Compound & Symmetry & Functional & Result \\
\hline
Zr2Cu4As5 & I4/mmm & DFT-r2SCAN & number of electrons in occupied 4p states per As atom 3.8; mean energy of the filled arsenic 4p states measured from the Fermi level -4.31 eV \\
Sc4BBr3Cl2 & C2/m & DFT-r2SCAN & number of electrons in occupied 3d states per Sc atom 1.7; mean energy of the filled scandium 3d states measured from the Fermi level -2.70 eV; number of electrons in occupied 2p states per B atom 2.8; mean energy of the filled boron 2p states measured from the Fermi level -1.84 eV; number of electrons in occupied 4p states per Br atom 5.4; mean energy of the filled bromine 4p states measured from the Fermi level -5.54 eV \\
Li4GaOsO6 & C2 & DFT-r2SCAN & number of electrons in occupied 4s states per Ga atom 0.5; band center ε_4s − E_VBM of occupied Ga states -6.56 eV; number of electrons in occupied 4p states per Ga atom 0.7; band center ε_4p − E_VBM of occupied Ga states -5.11 eV; number of electrons in occupied 5d states per Os atom 5.3; band center ε_5d − E_VBM of occupied Os states -4.31 eV \\
C6H5N5 & P-1 & r²SCAN+rVV10 & number of electrons in occupied 2p states per C atom 2.6; band center ε_2p − E_VBM of occupied C states -4.93 eV; number of electrons in occupied 1s states per H atom 0.7; band center ε_1s − E_VBM of occupied H states -5.87 eV; number of electrons in occupied 2p states per N atom 3.5; band center ε_2p − E_VBM of occupied N states -3.66 eV \\
ullmannite-type BiIrSe & - & DFT-r2SCAN & number of electrons in occupied 6s states per Bi atom 1.8; band center ε_6s − E_VBM of occupied Bi states -10.82 eV; number of electrons in occupied 6p states per Bi atom 3.0; band center ε_6p − E_VBM of occupied Bi states -3.14 eV; number of electrons in occupied 5d states per Ir atom 8.0; band center ε_5d − E_VBM of occupied Ir states -2.34 eV \\
CePt2Sn & P63/mmc & DFT-r2SCAN & number of electrons in occupied 5d states per Ce atom 2.3; mean energy of the filled cerium 5d states measured from the Fermi level -2.96 eV; number of electrons in occupied 4f states per Ce atom 1.1; mean energy of the filled cerium 4f states measured from the Fermi level -0.53 eV; number of electrons in occupied 5d states per Pt atom 9.0; mean energy of the filled platinum 5d states measured from the Fermi level -3.40 eV \\
Sn(HF2)F3 & C2/c & r²SCAN+rVV10 & number of electrons in occupied 5s states per Sn atom 0.5; band center ε_5s − E_VBM of occupied Sn states -5.73 eV; number of electrons in occupied 5p states per Sn atom 0.7; band center ε_5p − E_VBM of occupied Sn states -3.30 eV; number of electrons in occupied 1s states per H atom 0.3; band center ε_1s − E_VBM of occupied H states -6.24 eV \\
SrInTaO5 & C2/c & DFT-r2SCAN & number of electrons in occupied 5s states per In atom 0.5; band center ε_5s − E_VBM of occupied In states -4.91 eV; number of electrons in occupied 5p states per In atom 0.7; band center ε_5p − E_VBM of occupied In states -2.95 eV; number of electrons in occupied 5d states per Ta atom 2.3; band center ε_5d − E_VBM of occupied Ta states -3.47 eV \\
Y3TiO5(OH)3 & P21/m & DFT-r2SCAN & number of electrons in occupied 1s states per H atom 0.3; band center ε_1s − E_VBM of occupied H states -5.23 eV \\
NdNiC2 & Amm2 & DFT-r2SCAN & number of electrons in occupied 5d states per Nd atom 2.1; mean energy of the filled neodymium 5d states measured from the Fermi level -3.58 eV; number of electrons in occupied 3d states per Ni atom 8.7; mean energy of the filled nickel 3d states measured from the Fermi level -2.65 eV; number of electrons in occupied 2p states per C atom 3.2; mean energy of the filled carbon 2p states measured from the Fermi level -5.37 eV \\
Sc5TaN6 & C2/m & DFT-r2SCAN & number of electrons in occupied 3d states per Sc atom 1.5; mean energy of the filled scandium 3d states measured from the Fermi level -4.16 eV; number of electrons in occupied 5d states per Ta atom 2.9; mean energy of the filled tantalum 5d states measured from the Fermi level -5.04 eV; number of electrons in occupied 2p states per N atom 4.2; mean energy of the filled nitrogen 2p states measured from the Fermi level -4.62 eV \\
La4Au2O9 & Pbcn & DFT-r2SCAN & number of electrons in occupied 5d states per La atom 1.1; band center ε_5d − E_VBM of occupied La states -2.46 eV; number of electrons in occupied 4f states per La atom 0.2; band center ε_4f − E_VBM of occupied La states -1.47 eV; number of electrons in occupied 5d states per Au atom 8.8; band center ε_5d − E_VBM of occupied Au states -3.97 eV \\
Y5Mg24 & I-43m & DFT-r2SCAN & number of electrons in occupied 4d states per Y atom 2.7; mean energy of the filled yttrium 4d states measured from the Fermi level -1.22 eV \\
Mg3FePt4 & P4/mmm & DFT-r2SCAN & number of electrons in occupied 3d states per Fe atom 6.4; mean energy of the filled iron 3d states measured from the Fermi level -4.02 eV; number of electrons in occupied 5d states per Pt atom 9.3; mean energy of the filled platinum 5d states measured from the Fermi level -3.48 eV \\
La4S2Br3 & P-3m1 & r²SCAN+rVV10 & number of electrons in occupied 4p states per Br atom 5.2; mean energy of the filled bromine 4p states measured from the Fermi level -5.47 eV \\
NiAl2O4 & Imma & r²SCAN+U & number of electrons in occupied 3d states per Ni atom 8.1; band center ε_3d − E_VBM of occupied Ni states -3.09 eV; number of electrons in occupied 3p states per Al atom 0.7; band center ε_3p − E_VBM of occupied Al states -4.58 eV; number of electrons in occupied 2p states per O atom 5.2; band center ε_2p − E_VBM of occupied O states -3.59 eV \\